We ran r²SCAN on a Si dangling bond (backed by three C) with added NH2 near the interface of SiO2 on the polar faces of 4H-SiC (model 3) (4H-SiC(0001) Si-face/SiO2, interface no. 1, 0.7 Å on the semiconductor side) (remark: one site in one model; its depth differs with its charge; this method missed its lab check) and found that its relaxed N-H bond length, charge 0 is 1.011 Å, its harmonic wavenumber of the N-H stretching vibration for charge state 0 is 3568 1/cm, its anharmonic nitrogen-hydrogen stretching wavenumber, charge 0 is 3426 1/cm, its N-D stretch frequency in the harmonic approximation, charge state 0 is 2607 1/cm and its anharmonic N-D stretch wavenumber at charge state 0 is 2531 1/cm.